DFT results

At the r2SCAN level, Zr6Zn5Sn in Immm shows an absorption cross section per particle volume (C_abs/V) for a small sphere immersed in water, 400 to 700 nm of 15 μm²/μm³ and an absorption cross section per particle volume (C_abs/V) for a small sphere immersed in water, 700 to 1350 nm of 6.0 μm²/μm³.

At the r2SCAN level, Y₄IrSn₃ in Pmm2, No. 25 shows an absorption cross section per particle volume (C_abs/V) for a small sphere immersed in water, 400 to 700 nm of 18 μm²/μm³ and an absorption cross section per particle volume (C_abs/V) for a small sphere immersed in water, 700 to 1350 nm of 6.8 μm²/μm³.